Calculated properties

AlxSc1−xF3 (x = 0.25) (space group R-3c, rhombohedral), randomly mixed alloy by r2SCAN → mean nearest neighbour distances (Al–F) 1.82 Å, mean nearest neighbour distances (Sc–F) 2.01 Å
Ca4BiAsO (space group I4/mmm, tetragonal), randomly mixed alloy by r²SCAN+rVV10 → mean nearest neighbour distances (Ca–Bi) 3.28 Å, mean nearest neighbour distances (Ca–As) 3.17 Å
Ba0.75Ca0.25Al4 (space group I4/mmm), random alloy by r2SCAN → mean nearest neighbour distances (Ba–Al) 3.55 Å, mean nearest neighbour distances (Ca–Al) 3.50 Å
CaVxTi1−xO3 (x = 0.5) (space group Pnma, orthorhombic), randomly mixed alloy by r²SCAN+U → mean nearest neighbour distances (V–O) 1.94 Å, mean nearest neighbour distances (Ti–O) 1.96 Å
Ni2.167Zn0.833V2O8 (space group Cmce, orthorhombic), randomly mixed alloy by r²SCAN+U → mean nearest neighbour distances (Ni–O) 2.06 Å, mean nearest neighbour distances (Zn–O) 2.09 Å
Zr5Ag0.5Al0.5Sb3 (space group P63/mcm, hexagonal), randomly mixed alloy by r2SCAN → mean nearest neighbour distances (Zr–Ag) 2.83 Å, mean nearest neighbour distances (Zr–Al) 2.78 Å, mean nearest neighbour distances (Ag–Ag) 2.99 Å, mean nearest neighbour distances (Ag–Al) 2.91 Å, mean nearest neighbour distances (Al–Al) 2.95 Å
BaPtGe1.5Si1.5 (space group I4mm, tetragonal), randomly mixed alloy by r2SCAN → mean nearest neighbour distances (Pt–Ge) 2.56 Å, mean nearest neighbour distances (Pt–Si) 2.47 Å, mean nearest neighbour distances (Ge–Ge) 2.73 Å, mean nearest neighbour distances (Ge–Si) 2.69 Å, mean nearest neighbour distances (Si–Si) 2.62 Å
Zr0.5Hf0.5Ge2 (space group Cmcm), random alloy by r2SCAN → mean nearest neighbour distances (Zr–Ge) 2.89 Å, mean nearest neighbour distances (Hf–Ge) 2.88 Å
Co21Ga1.5Hf0.5B6 (space group Fm-3m, cubic), randomly mixed alloy by r2SCAN → mean nearest neighbour distances (Co–Ga) 2.38 Å, mean nearest neighbour distances (Co–Hf) 2.47 Å
CaAl2.5Ga1.5O7 (space group C2/c), random alloy by r2SCAN → mean nearest neighbour distances (Al–O) 1.77 Å, mean nearest neighbour distances (Ga–O) 1.84 Å
Mg0.75Cu0.25WO4 (space group P2/c), random alloy by r2SCAN → mean nearest neighbour distances (Mg–O) 2.10 Å, mean nearest neighbour distances (Cu–O) 2.08 Å
Ba2Sn0.722Zr0.278O4 (space group I4/mmm, tetragonal), randomly mixed alloy by r2SCAN → mean nearest neighbour distances (Sn–O) 2.08 Å, mean nearest neighbour distances (Zr–O) 2.10 Å